Computed values

According to B3LYP-D4/C-PCM with 12 explicit outer waters, the [Fe(C$_2$H$_8$N$_2$)(OH)(H$_2$O)$_3$]2+ cation in aqueous media (octahedral, sextet, ligand bound by 2 amine N; ligand, in any protonation state: ethylenediamine) has a ⟨r(Fe–N_amine)⟩ of 2.167 angstrom, an average iron–hydroxide bond distance of 1.871 angstrom, an average Fe–OH₂ bond length of 2.111 angstrom, a hydrogen-bond number N$_{HB}$ (donor: solute, acceptor: outer waters) of 8 and a total number of HBs accepted from the outer solvating waters of 3.